Relaxed structures from a DFT study of interstitial C near the interface of nitrided SiO2 on 4H-SiC(11-20)

They can include metastable forms and reference structures, such as a clean host or a free molecule. Learned potentials proposed many of the starting structures, and made any amorphous part.

A periodic cell (C137H8N24O120Si214), relaxed in HSE06:
503
Lattice="10.6618 10.0772 0 -10.6618 10.0772 0 0.2082 1.0451 27.3764" pbc="T T T"
N 4.607 6.497 0.083
Si 0.955 2.855 0.646
Si 4.501 4.937 0.585
Si -8.052 10.172 0.647
Si 2.617 10.264 0.625
C -7.961 12.08 0.59
C 2.72 12.22 0.583
Si -0.709 5.383 0.708
Si -4.456 7.789 0.743
Si 6.384 8.086 0.722
C -4.352 9.649 0.737
C 6.395 9.905 0.726
Si -2.635 10.428 0.749
Si 8.088 10.601 0.725
Si 0.943 12.961 0.658
Si -0.729 15.46 0.673
Si 0.918 7.849 0.8
Si -4.396 12.793 0.796
Si 6.281 12.962 0.81
Si 4.587 15.364 0.809
Si 0.926 17.889 0.792
N -4.449 4.628 0.93
N 0.873 4.625 0.863
N -6.034 7.03 0.937
N -0.657 7.131 0.934
C 4.659 7.477 0.878
N -9.677 9.564 0.885
N 0.998 9.611 0.885
N -2.798 12.163 0.938
N 7.9 12.328 0.918
N -4.486 14.526 0.865
N 0.859 14.719 0.867
N -0.659 17.2 0.92
C 0.046 2.124 2.15
C -1.762 14.736 2.1
Si -3.552 15.331 2.128
Si 0.078 0.229 2.199
Si -1.732 2.813 2.212
C 3.567 4.582 2.172
C -1.718 4.689 2.162
Si -3.494 5.289 2.233
Si 1.821 5.263 2.199
C -3.454 7.165 2.189
C 7.189 7.181 2.15
Si -7.017 7.727 2.237
Si -1.681 7.786 2.216
C -7.048 9.616 2.16
C -1.693 9.682 2.184
C 8.966 9.718 2.157
C 3.597 9.756 2.18
Si -5.291 10.293 2.229
Si 0.072 10.317 2.202
Si 5.385 10.401 2.224
C 0.036 12.206 2.154
Si -7.094 12.753 2.208
Si -1.76 12.84 2.185
Si 3.577 12.834 2.226
C 3.572 14.723 2.242
Si 1.804 15.344 2.217
C 1.871 17.215 2.238
Si -1.684 17.877 2.188
C 1.847 7.158 2.251
Si 3.562 7.876 2.315
C -5.329 12.164 2.272
C 5.351 12.266 2.273
Si 0.92 2.748 3.734
Si 4.482 5.26 3.713
Si 6.291 7.803 3.728
C 6.283 9.7 3.734
Si -7.947 10.274 3.732
Si -2.598 10.318 3.749
Si 2.704 10.344 3.745
Si 8.068 10.335 3.736
C -7.976 12.171 3.742
Si 0.904 12.84 3.74
C -4.393 14.735 3.727
Si -0.867 15.36 3.713
C 0.94 4.643 3.754
C -4.378 4.668 3.786
Si -0.833 5.291 3.751
C -6.144 7.164 3.791
C -0.835 7.186 3.784
C 4.512 7.172 3.766
Si -4.363 7.787 3.759
Si 0.941 7.799 3.781
C -9.726 9.676 3.76
C -4.375 9.673 3.755
C 0.936 9.695 3.766
C -2.607 12.222 3.76
C 2.68 12.228 3.756
C 8.063 12.237 3.764
Si -4.402 12.833 3.762
Si 6.273 12.86 3.787
C 0.912 14.727 3.755
Si 4.49 15.349 3.783
C -0.841 17.262 3.753
Si 0.951 17.862 3.764
Si 0.055 0.238 5.293
C 0.047 2.132 5.283
Si -1.724 2.763 5.302
C 3.602 4.639 5.266
C -1.722 4.652 5.289
Si -3.496 5.285 5.311
Si 1.827 5.272 5.286
C -3.486 7.175 5.299
C 1.84 7.171 5.3
C 7.166 7.179 5.269
Si -7.045 7.79 5.306
Si -1.717 7.802 5.308
Si 3.615 7.798 5.3
C -7.049 9.678 5.28
C -1.722 9.69 5.293
C 3.61 9.692 5.274
C 8.94 9.69 5.279
Si -5.271 10.312 5.285
Si 0.052 10.321 5.3
Si 5.39 10.321 5.28
C -5.285 12.208 5.293
C 0.039 12.214 5.287
C 5.375 12.216 5.301
Si -7.065 12.824 5.275
Si -1.734 12.839 5.294
Si 3.594 12.839 5.294
C -1.739 14.729 5.265
C 3.596 14.723 5.306
Si -3.513 15.361 5.268
Si 1.815 15.351 5.29
C 1.837 17.246 5.296
Si -1.721 17.878 5.286
Si 0.938 2.757 6.82
C -4.391 4.65 6.838
C 0.942 4.645 6.824
Si -0.831 5.281 6.826
Si 4.492 5.276 6.809
C -6.159 7.173 6.84
C -0.824 7.175 6.834
C 4.502 7.173 6.828
Si -4.385 7.8 6.826
Si 0.949 7.798 6.83
Si 6.277 7.799 6.809
C -9.718 9.685 6.832
C -4.388 9.687 6.823
C 0.944 9.687 6.836
C 6.274 9.688 6.814
Si -7.943 10.316 6.821
Si -2.613 10.322 6.827
Si 2.719 10.319 6.824
Si 8.05 10.321 6.819
C -7.948 12.21 6.821
C -2.621 12.216 6.832
C 2.709 12.212 6.83
C 8.043 12.215 6.835
Si -4.397 12.839 6.823
Si 0.933 12.835 6.823
Si 6.266 12.839 6.832
C -4.394 14.728 6.812
C 0.932 14.723 6.825
Si -0.842 15.358 6.809
Si 4.493 15.356 6.836
C -0.831 17.252 6.818
Si 0.945 17.873 6.824
C 3.605 4.648 8.349
C 7.169 7.175 8.339
Si 5.385 10.32 8.349
C -1.729 14.725 8.35
Si -3.502 15.36 8.347
C 0.049 2.133 8.358
Si -1.727 2.758 8.37
C -1.724 4.647 8.362
Si -3.498 5.282 8.366
Si 1.83 5.278 8.356
C -3.49 7.175 8.353
C 1.841 7.173 8.355
Si -7.05 7.799 8.368
Si -1.715 7.798 8.362
Si 3.614 7.798 8.364
C -7.055 9.689 8.361
C -1.72 9.688 8.362
C 3.608 9.688 8.361
C 8.942 9.687 8.356
Si -5.278 10.322 8.352
Si 0.055 10.318 8.376
C -5.286 12.215 8.353
C 0.046 12.21 8.361
C 5.375 12.214 8.358
Si -7.061 12.837 8.361
Si -1.73 12.836 8.366
Si 3.6 12.836 8.37
C 3.601 14.725 8.365
Si 1.825 15.355 8.358
C 1.837 17.25 8.352
Si -1.718 17.875 8.35
Si 0.055 20.394 8.371
Si 0.931 2.754 9.898
C 0.938 4.643 9.891
C -4.391 4.652 9.897
Si -0.838 5.275 9.898
Si 4.498 5.281 9.884
C -6.151 7.178 9.901
C -0.82 7.17 9.888
C 4.512 7.178 9.897
Si -4.375 7.801 9.883
Si 0.957 7.795 9.888
Si 6.287 7.801 9.875
C -9.716 9.684 9.918
C -4.384 9.689 9.879
C 0.947 9.684 9.922
C 6.278 9.688 9.875
Si -7.941 10.317 9.905
Si -2.608 10.32 9.898
Si 2.722 10.316 9.907
Si 8.054 10.319 9.894
C -7.953 12.213 9.907
C -2.623 12.213 9.905
C 2.708 12.211 9.913
C 8.04 12.213 9.907
Si -4.398 12.841 9.883
Si 0.929 12.831 9.9
Si 6.264 12.84 9.889
C -4.391 14.729 9.885
C 0.934 14.72 9.891
Si -0.841 15.352 9.889
Si 4.497 15.359 9.895
C -0.823 17.247 9.879
Si 0.954 17.872 9.884
C 0.04 2.128 11.431
C -1.738 4.64 11.441
C 3.619 4.657 11.42
Si -3.511 5.287 11.432
Si 1.834 5.267 11.418
C -3.481 7.182 11.407
C 1.854 7.174 11.405
C 7.18 7.182 11.4
Si -7.03 7.799 11.441
Si -1.695 7.8 11.418
Si 3.633 7.798 11.44
C -7.05 9.696 11.447
C -1.72 9.691 11.435
C 3.613 9.696 11.448
C 8.941 9.691 11.431
Si -5.264 10.324 11.407
Si 5.399 10.324 11.405
C -5.283 12.225 11.412
C 0.039 12.205 11.432
C 5.38 12.225 11.416
Si -7.071 12.842 11.447
C -1.74 14.717 11.433
C 3.617 14.733 11.428
Si 1.832 15.344 11.419
Si -3.512 15.363 11.423
C 1.852 17.251 11.402
Si -1.696 17.877 11.412
Si -1.743 2.746 11.456
Si 0.056 10.309 11.472
Si -1.744 12.823 11.453
Si 3.591 12.842 11.452
Si 0.055 20.385 11.468
Si -0.815 5.284 12.949
C -0.767 7.17 12.943
C -4.365 9.693 12.944
C 6.297 9.692 12.941
Si -0.819 15.361 12.941
C -0.769 17.247 12.938
Si 0.889 2.719 12.996
C 0.931 4.623 12.961
Si 4.481 5.289 12.979
C -6.104 7.172 13.002
C 4.558 7.171 13.001
Si -4.338 7.798 12.962
Si 1 7.789 12.958
Si 6.323 7.797 12.957
Si -7.955 10.338 12.991
Si -2.588 10.299 13.001
Si 2.708 10.338 12.994
Si 8.073 10.299 12.998
C -7.997 12.222 13.025
C -2.645 12.204 13.027
C 2.663 12.222 13.031
C 8.019 12.204 13.03
Si -4.413 12.848 12.964
Si 0.888 12.798 12.997
Si 6.25 12.849 12.968
C -4.397 14.738 12.999
C 0.928 14.701 12.961
C 6.266 14.739 13.008
Si 4.48 15.367 12.986
Si 0.999 17.866 12.955
C 0.953 9.678 13.07
C 0.953 19.754 13.063
N 2.021 7.105 14.216
N -5.441 12.218 14.236
N 5.219 12.22 14.238
N -3.334 17.214 14.25
N 2.018 17.183 14.216
N -0.088 1.999 14.306
N 3.491 4.625 14.289
N -3.329 7.139 14.254
N -1.646 9.579 14.334
N 9.014 9.576 14.329
N -0.091 12.082 14.305
N 3.487 14.703 14.295
Si -3.413 5.385 14.45
Si 1.885 5.372 14.388
Si -1.719 7.818 14.416
Si -5.314 10.458 14.358
Si 5.348 10.46 14.356
Si -3.42 15.459 14.445
Si 1.879 15.45 14.39
Si -1.723 17.892 14.412
Si -1.666 2.766 14.522
C -1.658 4.67 14.538
Si -7.072 7.823 14.459
Si 3.592 7.822 14.462
C -7.011 9.689 14.465
C 3.653 9.688 14.466
Si -1.671 12.845 14.518
Si -7.018 12.952 14.451
Si 3.642 12.954 14.457
C -1.665 14.747 14.527
Si -0.061 20.403 14.548
Si -0.062 10.334 14.554
H -7.52 10.042 15.37
H 3.145 10.041 15.372
O -4.319 10.123 15.576
O 6.348 10.133 15.571
O 0.924 5.163 15.706
O -1.013 7.115 15.726
O 0.913 15.24 15.704
O -1.021 17.189 15.722
O -4.192 4.95 15.795
H 8.42 12.35 15.79
H -2.246 12.353 15.787
O -4.202 15.018 15.79
Si -0.672 5.51 15.904
O -6.48 7.325 15.884
O 4.173 7.324 15.893
Si -0.685 15.583 15.895
O -7.51 12.603 15.98
O 3.156 12.608 15.99
O 0.445 9.923 16.076
O 0.449 19.964 16.061
O 4.154 4.679 17.11
O 4.164 14.765 17.106
Si -4.279 10.017 17.157
Si 6.388 10.025 17.151
Si -4.928 15.128 17.209
Si 5.742 15.139 17.212
O -1.086 5.091 17.411
Si -6.037 7.599 17.409
Si 4.632 7.599 17.413
Si -7.324 13.395 17.399
Si 3.346 13.409 17.404
O -1.127 15.147 17.389
O -5.542 9.122 17.604
O 5.131 9.122 17.597
O -2.908 9.334 17.601
O 7.759 9.342 17.587
O 5.829 6.565 17.749
Si 0.542 9.995 17.709
Si 0.527 20.045 17.694
O -4.834 6.575 17.755
O -4.254 11.489 17.767
O 6.406 11.494 17.767
O 0.376 1.445 18.073
O 1.906 3.559 18.075
O 0.422 11.54 18.127
O 1.917 13.67 18.077
O -4.258 14.077 18.228
O 6.417 14.088 18.225
O -8.722 9.436 18.277
O 1.958 9.444 18.264
O 3.4 17.408 18.424
O 3.427 7.349 18.453
O -6.438 12.582 18.491
O 4.234 12.602 18.501
O -0.593 19.229 18.544
O -0.586 9.184 18.553
Si -4.833 12.646 18.701
Si 5.841 12.659 18.7
Si 0.933 2.641 18.983
Si -0.759 5.032 18.991
Si -2.134 9.301 19.009
Si 8.523 9.293 19
Si 0.957 12.764 19.012
Si -0.797 15.113 18.968
Si -7.927 8.489 19.329
Si 2.76 8.525 19.335
O 0.423 16.131 19.296
O -0.338 3.532 19.418
O 0.473 6.025 19.354
O -0.341 13.631 19.419
O -2.732 8.032 19.802
O -2.769 18.115 19.793
O -2.014 5.504 19.908
O -2.405 10.601 19.946
O 8.274 10.602 19.929
O -2.048 15.583 19.894
O 3.968 9.325 20.048
O -6.707 9.255 20.055
O -8.891 12.159 20.24
O -4.363 12.411 20.21
O 6.333 12.437 20.204
O 1.814 12.283 20.289
O 1.804 7.929 20.496
O 1.788 17.96 20.494
Si 0.65 16.851 20.73
Si 0.699 6.794 20.764
Si -2.195 6.873 20.773
Si -2.231 16.952 20.762
Si 7.235 11.319 20.949
Si -3.471 11.289 20.96
O -0.729 7.395 21.249
O -0.762 17.479 21.223
O -4.529 10.15 21.442
Si -6.101 9.744 21.464
Si 4.585 9.803 21.459
O 6.163 10.201 21.454
Si -8.356 11.825 21.709
O -6.948 11.064 21.809
O 3.743 11.123 21.819
Si 2.361 11.934 21.753
O 1.11 5.761 21.942
O 1.006 15.754 21.871
O -3.173 6.652 22.029
O -3.201 16.724 22.025
O -2.641 12.047 22.128
O 8.117 12.085 22.076
O -9.508 10.935 22.431
O -6.334 8.56 22.537
O 4.353 8.607 22.512
O 1.179 11.084 22.472
O -8.084 13.162 22.577
O 2.689 13.248 22.643
O -0.878 4.137 22.662
O -0.981 14.151 22.685
O -3.669 14.321 22.919
O 7.081 14.321 22.908
Si -2.255 3.309 23.007
Si -2.368 13.355 23.052
Si 0.283 5.171 23.206
Si 0.178 15.212 23.157
Si -3.781 5.809 23.283
Si -3.831 15.895 23.281
O 5.299 6.335 23.541
O -5.326 6.291 23.554
Si 4.904 7.899 23.849
Si -5.717 7.861 23.85
O -0.402 6.347 24.049
Si -9.691 10.773 24.029
O -0.486 16.422 23.957
O -4.27 8.507 24.095
Si 0.98 10.894 24.063
Si 2.315 3.284 24.157
O 6.319 8.558 24.198
Si 2.335 13.484 24.202
O 1.233 14.644 24.229
O 1.357 4.567 24.253
O 10.088 10.65 24.401
O -0.577 10.794 24.394
O -8.771 9.564 24.536
O 8.653 12.891 24.533
O 1.809 9.623 24.558
O -2.173 12.868 24.592
O -2.927 5.987 24.655
O -2.98 16.068 24.655
O -9.17 12.114 24.756
O 1.632 12.168 24.819
O -1.779 18.342 24.921
O -3.127 10.5 25.039
O 7.568 10.58 24.962
O -7.002 13.411 25.04
Si -1.532 6.658 25.137
O -6.674 8.2 25.126
O 3.869 8.226 25.054
O -1.763 8.255 25.06
O 3.608 13.826 25.119
Si -1.572 16.752 25.081
Si -3.226 8.911 25.227
Si 7.475 8.995 25.192
Si -1.817 11.419 25.201
Si 8.913 11.437 25.165
Si -7.832 9.142 25.777
Si 2.775 9.184 25.767
O -1.134 6.129 26.613
O -7.296 10.45 26.639
O 3.36 10.473 26.646
Si -6.61 13.703 26.576
Si 4.049 14.084 26.647
O -1.126 16.247 26.556
O 4.043 5.227 26.706
O -3.735 8.375 26.657
O 7.194 8.594 26.713
H 0.42 3.604 26.786
O 1.842 8.377 26.811
O -1.507 11.364 26.781
O 9.193 11.465 26.752
H 0.41 13.687 26.801
O 1.87 18.421 26.807
O -5.042 13.289 26.865
O 5.604 13.581 26.863
O 4.114 15.708 26.874
H -4.676 11.034 27.22
H 6.047 11.235 27.202

A periodic cell (C137H8N24O120Si214, charge -1, net moment 1 μB), relaxed in HSE06:
503
Lattice="10.6618 10.0772 0 -10.6618 10.0772 0 0.2082 1.0451 27.3764" pbc="T T T"
Si 4.431 5.204 0.457
Si 0.941 2.887 0.644
Si -8.058 10.211 0.636
Si 2.636 10.201 0.632
C -7.969 12.128 0.579
C 2.726 12.209 0.576
Si -0.729 5.402 0.711
Si -4.462 7.826 0.739
C -4.365 9.693 0.726
C 6.342 9.813 0.745
Si 8.034 10.551 0.731
Si 0.949 12.963 0.652
Si -0.728 15.47 0.678
Si 0.877 7.857 0.778
Si 6.321 7.963 0.77
Si -2.659 10.495 0.751
Si -4.426 12.929 0.768
Si 6.274 12.962 0.816
N -4.536 14.691 0.804
Si 4.585 15.376 0.81
Si 0.922 17.911 0.793
N -4.453 4.633 0.933
N 0.85 4.646 0.871
N -6.037 7.049 0.93
C 4.595 7.413 0.924
N -9.682 9.589 0.88
N 0.982 9.62 0.884
N -2.833 12.242 0.929
N 7.878 12.29 0.923
N 0.86 14.729 0.87
N -0.66 17.215 0.922
N -0.705 7.144 0.952
C 0.035 2.143 2.147
C 3.565 4.675 2.114
C -7.052 9.653 2.149
C 0.025 12.228 2.15
C -1.775 14.765 2.102
Si -3.572 15.382 2.123
Si 0.067 0.251 2.192
Si -1.748 2.811 2.204
C -1.737 4.693 2.161
Si -3.505 5.306 2.232
Si 1.811 5.311 2.186
C -3.474 7.189 2.191
C 1.828 7.199 2.25
C 7.218 7.198 2.199
Si -7.019 7.756 2.229
Si -1.706 7.817 2.221
C -1.716 9.721 2.187
C 8.958 9.728 2.164
C 3.577 9.781 2.235
Si 0.063 10.336 2.192
Si -5.3 10.354 2.21
Si 5.362 10.391 2.236
C -5.336 12.237 2.247
Si -7.098 12.841 2.176
Si 3.569 12.835 2.219
Si -1.772 12.876 2.179
C 3.567 14.735 2.242
Si 1.801 15.361 2.216
C 1.87 17.238 2.238
Si -1.678 17.893 2.202
Si 3.562 7.903 2.326
C 5.345 12.267 2.276
Si 0.913 2.779 3.723
C 0.929 4.672 3.748
Si -0.845 5.311 3.743
Si 4.467 5.307 3.684
Si 6.284 7.824 3.746
C -4.391 9.711 3.743
Si -7.95 10.316 3.716
Si -2.609 10.35 3.748
Si 8.058 10.349 3.741
C -7.976 12.219 3.72
Si 0.893 12.861 3.735
C -4.407 14.765 3.718
Si -0.874 15.384 3.711
C -4.389 4.684 3.787
C -6.154 7.188 3.787
C -0.852 7.21 3.786
C 4.503 7.208 3.794
Si -4.378 7.818 3.753
Si 0.929 7.826 3.774
C -9.728 9.704 3.756
C 0.918 9.722 3.772
C 6.276 9.719 3.75
Si 2.687 10.367 3.765
C -2.619 12.252 3.757
C 2.668 12.252 3.763
C 8.054 12.251 3.767
Si -4.412 12.871 3.751
Si 6.263 12.872 3.786
C 0.904 14.749 3.756
Si 4.481 15.368 3.779
C -0.832 17.284 3.765
Si 0.953 17.887 3.766
Si 0.051 0.261 5.288
C 0.042 2.155 5.279
Si -1.731 2.783 5.298
C -1.731 4.673 5.288
C 3.594 4.668 5.252
Si -3.506 5.307 5.306
Si 1.818 5.298 5.277
C -3.499 7.2 5.295
C 1.829 7.196 5.301
C 7.163 7.2 5.284
Si -7.052 7.817 5.3
Si -1.729 7.825 5.306
Si 3.606 7.823 5.31
C -7.058 9.707 5.272
C -1.736 9.714 5.295
C 3.598 9.717 5.295
C 8.936 9.71 5.284
Si -5.281 10.341 5.277
Si 0.038 10.344 5.299
Si 5.379 10.341 5.287
C -5.294 12.236 5.285
C 0.028 12.237 5.289
C 5.365 12.237 5.306
Si -7.073 12.856 5.261
Si -1.744 12.863 5.29
Si 3.583 12.861 5.294
C 3.588 14.745 5.307
C -1.748 14.752 5.265
Si -3.523 15.384 5.26
Si 1.807 15.372 5.288
C 1.834 17.268 5.299
Si -1.724 17.898 5.289
Si 0.932 2.779 6.814
C -4.399 4.67 6.838
C 0.935 4.667 6.822
Si -0.838 5.301 6.822
Si 4.483 5.298 6.799
C -6.166 7.195 6.838
C -0.835 7.195 6.835
C 4.494 7.194 6.84
Si -4.393 7.821 6.822
Si 0.94 7.819 6.828
Si 6.27 7.818 6.815
C -9.724 9.706 6.831
C -4.398 9.71 6.819
C 0.933 9.709 6.84
C 6.268 9.707 6.822
Si -7.95 10.339 6.813
Si -2.622 10.343 6.825
Si 2.709 10.339 6.832
Si 8.044 10.339 6.82
C -7.954 12.233 6.814
C -2.63 12.237 6.832
C 2.7 12.233 6.835
C 8.037 12.234 6.835
Si -4.406 12.861 6.815
Si 0.924 12.855 6.822
Si 6.259 12.858 6.831
C -4.402 14.749 6.808
C 0.924 14.744 6.826
Si -0.85 15.378 6.807
Si 4.486 15.377 6.833
C -0.835 17.272 6.823
Si 0.94 17.894 6.823
C 3.598 4.667 8.346
C 7.164 7.192 8.346
Si -5.285 10.34 8.347
C -5.293 12.234 8.35
Si -3.51 15.377 8.343
C 0.043 2.151 8.356
Si -1.733 2.775 8.367
C -1.731 4.664 8.361
Si -3.505 5.3 8.363
Si 1.823 5.296 8.352
C -3.497 7.193 8.351
C 1.833 7.191 8.357
Si -7.056 7.818 8.364
Si -1.723 7.816 8.36
Si 3.607 7.816 8.368
C -7.062 9.708 8.358
C -1.728 9.706 8.363
C 3.601 9.706 8.37
C 8.937 9.704 8.358
Si 0.047 10.335 8.376
Si 5.378 10.337 8.352
C 0.038 12.228 8.362
C 5.369 12.231 8.361
Si -7.068 12.856 8.354
Si -1.738 12.854 8.364
Si 3.593 12.854 8.37
C -1.736 14.742 8.35
C 3.595 14.743 8.365
Si 1.818 15.373 8.355
C 1.832 17.268 8.352
Si -1.723 17.892 8.352
Si 0.05 20.412 8.368
Si 0.925 2.769 9.895
C -4.396 4.666 9.897
C 0.933 4.658 9.89
Si -0.843 5.29 9.896
Si 4.492 5.296 9.881
C -6.156 7.193 9.899
C -0.826 7.185 9.888
C 4.506 7.192 9.902
Si -4.381 7.817 9.88
Si 0.951 7.809 9.888
Si 6.281 7.815 9.878
C -9.721 9.699 9.917
C -4.391 9.705 9.876
C 0.94 9.699 9.924
C 6.273 9.703 9.879
Si -7.946 10.333 9.9
Si -2.614 10.335 9.896
Si 2.716 10.331 9.911
Si 8.049 10.333 9.895
C -7.958 12.228 9.904
C -2.629 12.228 9.905
C 2.702 12.227 9.916
C 8.035 12.227 9.908
Si 0.923 12.845 9.899
Si -4.405 12.856 9.879
Si 6.258 12.855 9.889
C -4.397 14.744 9.884
C 0.929 14.734 9.89
Si -0.847 15.367 9.888
Si 4.492 15.374 9.892
C -0.827 17.262 9.882
Si 0.949 17.887 9.883
C 0.036 2.14 11.431
C -1.743 4.652 11.441
C 3.614 4.669 11.42
Si -3.515 5.298 11.43
Si 1.829 5.279 11.417
C -3.485 7.194 11.406
C 1.848 7.186 11.407
C 7.176 7.194 11.404
Si -7.034 7.811 11.437
Si -1.699 7.812 11.418
Si 3.628 7.81 11.443
C -7.055 9.709 11.444
C -1.726 9.704 11.435
C 8.937 9.703 11.434
Si -5.269 10.337 11.403
Si 5.394 10.334 11.408
C -5.288 12.238 11.41
C 0.034 12.217 11.433
C 5.375 12.236 11.419
Si -7.076 12.854 11.444
C -1.744 14.729 11.434
C 3.613 14.745 11.427
Si -3.516 15.375 11.421
Si 1.828 15.356 11.416
C 1.848 17.263 11.401
Si -1.7 17.888 11.415
Si -1.748 2.757 11.455
C 3.608 9.707 11.454
Si 0.051 10.32 11.471
Si -1.749 12.835 11.451
Si 3.586 12.853 11.453
Si 0.052 20.397 11.465
Si -0.821 5.293 12.948
C -0.772 7.18 12.945
C -4.37 9.702 12.939
C 6.294 9.7 12.943
Si -0.82 15.369 12.941
C -0.771 17.255 12.941
Si 0.885 2.728 12.995
C 0.926 4.633 12.962
Si 4.477 5.298 12.979
C -6.108 7.181 12.996
C 4.554 7.18 13.004
Si -4.343 7.806 12.959
Si 0.996 7.798 12.96
Si 6.32 7.804 12.961
Si -7.958 10.347 12.988
Si -2.593 10.308 12.999
Si 2.705 10.346 12.998
Si 8.071 10.305 13.001
C -8.001 12.231 13.026
C -2.649 12.213 13.026
C 2.66 12.23 13.033
C 8.015 12.212 13.032
Si 0.884 12.806 12.997
Si -4.417 12.857 12.96
Si 6.245 12.856 12.97
C -4.399 14.747 12.999
C 0.928 14.71 12.959
C 6.263 14.747 13.005
Si 4.477 15.375 12.983
Si 0.996 17.874 12.953
C 0.949 9.687 13.07
C 0.95 19.762 13.06
N 2.017 7.113 14.22
N -5.444 12.227 14.232
N 5.217 12.224 14.245
N 2.017 17.19 14.214
N -0.091 2.006 14.306
N 3.487 4.632 14.292
N -3.337 7.145 14.255
N -1.652 9.586 14.334
N 9.014 9.58 14.333
N -0.095 12.088 14.305
N 3.489 14.709 14.296
N -3.334 17.218 14.255
Si -3.422 5.389 14.45
Si 1.88 5.38 14.39
Si -1.726 7.823 14.418
Si -5.318 10.467 14.352
Si 5.348 10.463 14.361
Si -3.418 15.462 14.444
Si 1.883 15.456 14.386
Si -1.722 17.894 14.419
Si -1.67 2.772 14.521
C -1.664 4.677 14.537
Si -7.073 7.828 14.453
Si 3.59 7.827 14.466
C -7.014 9.694 14.463
C 3.651 9.693 14.472
Si -1.674 12.85 14.516
Si -7.021 12.959 14.452
Si 3.638 12.959 14.461
C -1.661 14.751 14.528
Si -0.06 20.408 14.544
Si -0.066 10.338 14.552
H -7.523 10.047 15.368
H 3.144 10.047 15.379
O -4.32 10.133 15.567
O 6.352 10.119 15.568
O 0.918 5.168 15.707
O -1.021 7.118 15.727
O 0.927 15.239 15.704
O -1.021 17.181 15.729
O -4.208 4.939 15.788
H -2.25 12.359 15.785
H 8.418 12.357 15.791
O -4.193 15.003 15.786
Si -0.679 5.513 15.905
O -6.475 7.314 15.872
O 4.177 7.32 15.892
Si -0.672 15.575 15.899
O -7.501 12.6 15.983
O 3.14 12.606 15.989
O 0.443 9.919 16.069
O 0.464 19.961 16.05
O 4.172 4.664 17.119
Si -4.269 9.998 17.145
Si 6.414 9.994 17.147
O 4.159 14.733 17.133
Si -4.909 15.112 17.21
Si 5.737 15.114 17.213
O -1.097 5.082 17.407
Si -6.029 7.583 17.396
Si 4.648 7.582 17.412
Si -7.302 13.379 17.408
Si 3.357 13.362 17.424
O -1.071 15.114 17.396
O -5.537 9.107 17.586
O 5.149 9.105 17.596
O -2.91 9.281 17.566
O 7.774 9.286 17.581
O -4.834 6.552 17.748
O 5.851 6.552 17.738
Si 0.543 9.945 17.704
Si 0.548 20.034 17.684
O -4.226 11.463 17.771
O 6.47 11.467 17.756
O 0.391 1.431 18.067
O 1.931 3.539 18.09
O 1.956 9.372 18.235
O 0.431 11.476 18.169
O 1.955 13.579 18.164
O -4.232 14.059 18.221
O 6.429 14.062 18.214
O -8.696 9.435 18.265
O 3.41 17.398 18.412
O 3.45 7.31 18.455
O -0.59 9.112 18.519
O 4.274 12.532 18.474
O -6.406 12.563 18.492
O -0.567 19.202 18.524
Si -4.799 12.627 18.703
Si 5.877 12.621 18.686
Si 0.945 2.622 18.987
Si -0.761 5.01 18.986
Si -2.135 9.236 18.975
Si 8.55 9.252 18.991
Si -0.731 15.061 18.975
Si 0.98 12.671 19.088
O 0.468 6.007 19.339
Si -7.9 8.487 19.318
Si 2.765 8.484 19.328
O 0.499 16.064 19.317
O -0.332 3.511 19.404
O -0.309 13.575 19.444
O -2.744 7.977 19.776
O -2.721 18.074 19.798
O -2.01 5.465 19.918
O -2.401 10.541 19.898
O 8.305 10.569 19.908
O -1.991 15.547 19.871
O -6.675 9.248 20.041
O 3.96 9.316 20.015
O -8.892 12.137 20.249
O -4.309 12.395 20.206
O 6.357 12.398 20.191
O 1.773 12.135 20.387
O 1.813 7.886 20.491
O 1.821 17.957 20.482
Si 0.716 16.82 20.737
Si -2.197 6.842 20.772
Si 0.692 6.766 20.758
Si -2.168 16.905 20.753
Si -3.426 11.249 20.938
Si 7.251 11.269 20.93
O -0.733 7.383 21.23
O -0.703 17.441 21.208
Si 4.62 9.714 21.439
O -4.513 10.144 21.437
O 6.197 10.129 21.407
Si -6.085 9.735 21.459
Si -8.365 11.8 21.723
O -6.953 11.041 21.804
O 3.804 11.036 21.849
Si 2.389 11.799 21.844
O 1.069 5.706 21.923
O 1.103 15.768 21.905
O -3.167 6.625 22.034
O -3.107 16.636 22.022
O -2.518 11.959 22.072
O 8.111 12.04 22.067
O 4.438 8.44 22.393
O -9.524 10.917 22.439
O -6.318 8.552 22.531
O -8.089 13.133 22.592
O -0.876 14.124 22.591
O -0.896 4.07 22.692
O 1.305 10.918 22.653
O 2.714 13.154 22.675
O -3.538 14.189 22.887
O 7.067 14.293 22.901
Si -2.286 3.256 23.017
Si -2.21 13.261 22.997
Si 0.259 5.127 23.204
Si 0.245 15.178 23.155
Si -3.751 15.758 23.238
Si -3.784 5.781 23.288
O 5.366 6.144 23.403
O -5.314 6.303 23.562
Si 4.871 7.674 23.755
Si -5.705 7.872 23.859
O -0.433 6.304 24.032
Si -9.721 10.757 24.038
O -0.46 16.364 23.965
O -4.272 8.545 24.107
Si 2.299 3.267 24.171
O 6.219 8.408 24.244
Si 2.379 13.425 24.235
O 1.264 14.578 24.237
O 1.339 4.546 24.251
Si 1.234 10.722 24.278
O 10.058 10.602 24.404
O -8.782 9.559 24.539
O -1.901 12.763 24.508
O 8.569 12.799 24.534
O -0.337 10.604 24.633
O -2.949 15.942 24.642
O -2.94 5.944 24.664
O 3.718 7.773 24.837
O 2.185 9.569 24.76
O -9.202 12.101 24.761
O 1.75 12.124 24.93
O -1.849 18.257 24.917
O -1.765 8.206 25.049
O -2.981 10.49 25.005
O 7.512 10.457 24.953
Si -1.541 6.618 25.14
O -6.674 8.218 25.125
O -7.024 13.419 25.052
O 3.659 13.854 25.106
Si -1.57 16.68 25.076
Si -3.193 8.919 25.222
Si 7.386 8.873 25.21
Si -1.627 11.342 25.225
Si 8.84 11.341 25.16
Si -7.833 9.157 25.781
Si 3.038 8.77 26.014
O -1.148 6.108 26.62
O -7.305 10.475 26.632
Si -6.623 13.783 26.573
Si 4.056 14.084 26.649
O -1.117 16.226 26.563
O 4.021 5.3 26.671
O -3.724 8.42 26.657
O 7.112 8.477 26.738
O 9.117 11.393 26.746
H 0.402 3.624 26.79
O 1.655 8.294 26.785
O 3.45 10.278 26.823
O -1.488 11.421 26.825
O -5.05 13.378 26.848
H 0.411 13.704 26.797
O 1.874 18.437 26.815
O 5.611 13.581 26.867
O 4.118 15.712 26.878
N 4.259 7.793 27.21
H -4.687 11.079 27.207
H 5.991 11.14 27.221
